Simulation summary

1. amorphous SiO2 with an areal OH density of 4.1 groups/nm², reaction O-H* + O-Sb(OEt)2* → (O)2Sb(OEt)* + EtOH (later ligand exchange; following O-H* + Sb(OEt)3 → O-Sb(OEt)2* + EtOH; the grafted Sb is bonded to one O of the surface), 1.45 nm² surface cell: RPBE//r2SCAN+rVV10 (remark: r2SCAN+rVV10 missed its lab check on barriers; one patch of a glass that a learned potential made) forward activation energy 0.31 eV, reverse activation energy from the adsorbed products 0.04 eV, energetic span δE, max(Ej − Ei) with state j after state i, desorption included 0.31 eV
2. (0001) facet of LaF3, ligand transfer F* + Al(C2H5)3 → C2H5* + AlF(C2H5)2, which hands C2H5 to a top La atom (originally bonded to 9 F), 1.33 nm² surface cell: RPBE//r2SCAN+rVV10 (remark: r2SCAN+rVV10 missed its lab check on barriers; a higher saddle may lie on the way; a lower path may exist) activation energy from the adsorbed state 1.73 eV, transition-state energy relative to the separated reactants 1.73 eV, reverse activation energy from the adsorbed products 0.62 eV, highest overall barrier between any state and a later state, with the desorption step counted 1.73 eV
3. Si(110) with every top Si atom bearing a single F, etch step (*Si)SiF3 + Cl(g) → *Si• + SiClF3(g) (Cl• breaking the last Si-Si back bond; once the site has reacted with 2 F2), 1.25 nm² surface cell: RPBE//r2SCAN+rVV10 (remark: r2SCAN+rVV10 missed its lab check on barriers; a barrierless path may exist; semilocal DFT tends to lower or remove radicals' barriers) activation energy from the adsorbed state 0.33 eV, reverse activation energy from the adsorbed products 4.41 eV, highest overall barrier between any state and a later state, with the desorption step counted 0.33 eV
4. bare germanium (001) wafer surface, 2×1 reconstructed, reaction Si2H6(g) → Si2H5* + H* (dissociative adsorption; Si2H5 goes to the Ge atom and H to the B atom) at the two atoms of one dimer (bare Ge and bare B), 2.56 nm² surface cell: r2SCAN+rVV10 (remark: this method missed its lab check on barriers; a barrierless path may exist; one fragment hasn't reached its own site) activation energy from the adsorbed state 0.23 eV, transition-state energy relative to the separated reactants -0.30 eV, ΔE‡_overall, largest rise from any state to a subsequent one 0.23 eV
5. H-covered diamond(110), reaction CH3(g) + H* → CH4(g) (abstraction by a radical) at a surface C atom, 1.07 nm² cell: HSE06-D3(BJ)//r2SCAN+rVV10 (remark: r2SCAN+rVV10 missed its lab check on barriers) activation energy from the adsorbed state 0.41 eV, transition-state energy relative to the separated reactants 0.27 eV, reverse activation energy from the adsorbed products 0.91 eV, energetic span δE, max(Ej − Ei) with state j after state i, desorption included 0.41 eV
6. TiN(111) terminated by a full NH layer at the next N lattice sites, reaction N-H* + Sn(NMe2)4 → N-Sn(NMe2)3* + HNMe2 (first ligand exchange), 0.93 nm² surface cell: RPBE//r2SCAN+rVV10 (remark: r2SCAN+rVV10 missed its lab check on barriers; a lower path may exist; a structure isn't fully relaxed; the saddle covers only part of the step) activation energy from the adsorbed state 1.06 eV, transition-state energy relative to the separated reactants 1.74 eV, reverse activation energy from the adsorbed products 0.73 eV, energetic span δE, max(Ej − Ei) with state j after state i, desorption included 1.74 eV
7. otherwise adsorbate-free InN(10-10) surface, reaction GaCl2* + H* → GaCl* + HCl(g) (elimination from an adsorbed fragment; the group's Cl leaves with the other site's H) at two bonded surface atoms (In-H and N-GaCl2), 1.61 nm² surface cell: HSE06-D3(BJ)//r2SCAN+rVV10 (remark: not checked against measurements; the products lie above the transition state; the saddle covers only part of the step; the surface rearranged as it relaxed) forward activation energy 0.24 eV, energetic span δE, max(Ej − Ei) with state j after state i, desorption included 2.06 eV
8. otherwise H-covered AlN(0001), reaction GeH4(g) + NH2* → NH(GeH3)* + H2(g) (exchange with a surface group; the two bonds swap partners) at a surface Al atom, H on three top atoms in four, a neighbouring Al bears H, 1.00 nm² cell: rev-vdW-DF2//r2SCAN+rVV10 (remark: not checked against measurements; a higher saddle may lie on the way; a lower path may exist; the surface rearranged as it relaxed) activation energy from the adsorbed state 3.26 eV, transition-state energy relative to the separated reactants 2.49 eV, reverse activation energy from the adsorbed products 2.51 eV
9. Ge(001)-2x1:H, reaction SiH4(g) + H* → SiH3* + H2(g) (exchange with a surface group; the molecule's Si atom gives one of its own H atoms to the leaving group, and takes the surface's) at a surface Sn atom next to Ge, 2.56 nm² surface cell: ωB97M-V//r2SCAN+rVV10 (remark: not checked against measurements; a lower path may exist) activation energy from the adsorbed state 2.56 eV, transition-state energy relative to the separated reactants 2.29 eV, reverse activation energy from the adsorbed products 2.64 eV, energetic span δE, max(Ej − Ei) with state j after state i, desorption included 2.56 eV
10. hydroxylated α-Al2O3(0001), with 15.3 bridging OH per nm², reaction O-H* + B(OEt)3 → O-B(OEt)2* + EtOH (first ligand exchange), 1.37 nm² supercell: r2SCAN+rVV10 (remark: this method missed its lab check on barriers) activation energy from the adsorbed state 0.59 eV, transition-state energy relative to the separated reactants -0.45 eV, reverse activation energy relative to the adsorbed products 0.62 eV, overall barrier height including desorption, max(Ej − Ei) over all states i and later states j 0.85 eV
11. germanium (100) surface in the 2×1 reconstruction with one fluorine atom at each end of every dimer, etch step (*Ge)2(*GeF)GeF + Cl2(g) → (*Ge)2GeClF + *GeClF (Cl2 breaking the Ge-Ge dimer bond), 1.28 nm² surface cell: r2SCAN+rVV10 (remark: this method missed its lab check on barriers; a lower path may exist; a state is metallic, and so sensitive to the k-mesh) activation energy from the adsorbed state 0.81 eV, transition-state energy relative to the separated reactants 0.54 eV, reverse activation energy 4.05 eV, effective activation energy Ea,eff (greatest rise from any state to any later state) 0.81 eV
12. α-AlF3(01-12) at its sixfold site, ligand transfer F* + Sn(acac)2 → acac* + SnF(acac), which hands acac to a top Al atom (originally bonded to 6 F), 1.92 nm² cell: RPBE//r2SCAN+rVV10 (remark: r2SCAN+rVV10 missed its lab check on barriers; a lower path may exist; the saddle may be that of another motion) Ea (relative to an intermediate) 1.19 eV, transition-state energy relative to the separated reactants 0.46 eV, reverse activation energy from the adsorbed products 2.08 eV
13. otherwise adsorbate-free GaN(10-10) surface, reaction N2H4(g) + C2H5* → N2H3* + C2H6(g) (exchange with a surface group; the molecule's H atom bonds to the surface group's C atom, and the rest of the molecule stays on the surface) at a surface Ga atom, H* on an N next to the site, 1.32 nm² cell: HSE06-D3(BJ)//r2SCAN+rVV10 (remark: not checked against measurements) activation energy from the adsorbed state 2.06 eV, transition-state energy relative to the separated reactants -0.05 eV, reverse activation energy from the adsorbed products 0.80 eV
14. amorphous Si2N2O with 1.7 NH2, 3.4 OH and 3.4 NH per nm², etch step (*N)(*O)2Si(OH) + H2O(g) + H2O(g) → (*N)(*O)Si(OH)2 + *OH + H2O(g) (H2O breaking the Si-O back bond, with a second H2O as the proton's relay), at the Si that starts bonded to O at 1.62, O at 1.63, O at 1.63 and N at 1.71 Å, whose 1.63 Å bond breaks, 1.18 nm² cell: r2SCAN+rVV10 (remark: this method missed its lab check on barriers; its edge-sharing tetrahedra may be unusually reactive; one patch of a glass that a learned potential made; one site of one small amorphous model; the surface is metastable, as it has a lower form) activation energy from the adsorbed state 1.09 eV, transition-state energy relative to the separated reactants -0.51 eV, reverse activation energy relative to the adsorbed products 0.54 eV
15. β-Si3N4(0001) with NH2 and NH coverages of 6.0 and 6.0 nm⁻², etch step (*N)2(*NH)Si(OH) + HF(g) + H2O(g) → (*N)2SiF(OH)···*NH2 + H2O(g) (HF adding across the Si-N back bond (to *NH), with H2O as the proton's relay), 1.50 nm² surface cell: RPBE//r2SCAN+rVV10 (remark: r2SCAN+rVV10 missed its lab check on barriers; a proton is already shared or passed in the adsorbed state) activation energy Ea referenced to the path's starting point 1.50 eV
16. pristine (001) facet of monoclinic-phase ZrO2, etch step *OH + *OH → *O + H2O(g) (H2O forming from OH and a neighbouring OH; once the site has reacted with 2 HCl), 1.07 nm² surface cell: r2SCAN+rVV10 (remark: not checked against measurements; the initial surface may have a lower form; the surface is metastable, as it has a lower form) reaction barrier height 1.26 eV, maximum energy increase from any state to any later state along the reaction path, counting desorption 1.86 eV
17. vitreous Zn2SiO4, reaction Si-O + NH3 → Si-NH2 + H-O of one molecule with one Si-O bond, reaction at Si in 4-fold O coordination, cleaving a representative 1.61 Å bond to O that is linked to 1 Si and 2 Zn at 108° and 143° to the cleaved bond: r2SCAN on r2SCAN+rVV10 geometries (remark: barely checked against measurements; a learned potential made the glass; other bonds change too; probably about 0.2 eV too low, to judge by coupled cluster on molecules; the search is unsure in glasses with a metal; includes the molecule's move from another atom, where it may react more easily; the attacked bond doesn't fully break) activation barrier ΔE‡ referenced to the molecule's most stable precursor state at the bond 1.76 eV
18. bare (111)-oriented bixbyite In2O3 surface, etch step *In + *OH + HF(g) → *In-F + H2O(g) (HF turning OH into H2O; once the site has reacted with 1 HF), 1.78 nm² surface cell: RPBE//r2SCAN+rVV10 (remark: not checked against measurements; the barrier may be largely the molecule's release from another site) activation energy from the adsorbed state 0.99 eV, transition-state energy relative to the separated reactants 0.37 eV, reverse activation energy relative to the adsorbed products 0.41 eV
19. clean copper (100) surface, reaction H2 → H* + H* (dissociative adsorption), 1.01 nm² surface cell: RPBE//r2SCAN+rVV10 (remark: r2SCAN+rVV10 missed its lab check on barriers) activation energy from the adsorbed state 0.43 eV, transition-state energy relative to the separated reactants 0.69 eV, reverse activation energy 0.79 eV, ΔE‡_overall, largest rise from any state to a subsequent one 0.69 eV
20. amorphous Y2Si2O7, reaction Si-O + NH3 → Si-NH2 + H-O of one molecule with one Si-O bond, at one 1.65 Å bond picked for a low product, with the attacked Si bonded to 4 O, and the leaving O to 1 Si and 2 Y at angles of 92° and 122° to the bond: r2SCAN+rVV10 (remark: barely checked against measurements; a learned potential made the glass; other bonds change too; probably about 0.2 eV too low, to judge by coupled cluster on molecules; the search is unsure in glasses with a metal; includes the molecule's move from another atom, where it may react more easily) activation barrier ΔE‡ referenced to the molecule's most stable precursor state at the bond 0.84 eV
21. clean (-111)-oriented slab of monoclinic HfO2, ligand transfer O* + BBr3 → O-BBr2* + Br*, which hands Br to a top Hf atom (originally bonded to 6 O), 1.31 nm² surface cell: r2SCAN+rVV10 (remark: not checked against measurements; a higher saddle may lie on the way) activation energy from the adsorbed state 0.27 eV
22. CaF2(111), ligand transfer F* + SiCl4 → Cl* + SiFCl3, which hands Cl to a top Ca atom (originally bonded to 7 F), 1.52 nm² cell: rev-vdW-DF2//r2SCAN+rVV10 (remark: r2SCAN+rVV10 missed its lab check on barriers) energy barrier from the start of the reaction path 0.49 eV
23. amorphous Ta2O5 with an areal OH density of 4.7 groups/nm², reaction O-H* + O-AlMe(OiPr)* → (O)2Al(OiPr)* + CH4 (later ligand exchange; following O-H* + AlMe2(OiPr) → O-AlMe(OiPr)* + CH4; the grafted Al is bonded to one O and one OH of the surface), 1.27 nm² surface cell: rev-vdW-DF2//r2SCAN+rVV10 (remark: r2SCAN+rVV10 missed its lab check on barriers; may be largely strain; one patch of a glass that a learned potential made) forward activation energy 0.91 eV, reverse activation energy from the adsorbed products 1.43 eV
24. bare monoclinic WO3(001), etch step SF6(g) → F (on 1 W) + SF5 (on 1 O) (SF6 breaking its S-F bond), 1.08 nm² cell: rev-vdW-DF2//r2SCAN+rVV10 (remark: not checked against measurements; a lower path may exist) activation energy from the adsorbed state 2.49 eV, transition-state energy relative to the separated reactants 2.19 eV, reverse activation energy 2.34 eV, max_(i<j) (Ej − Ei) along the reaction path 2.49 eV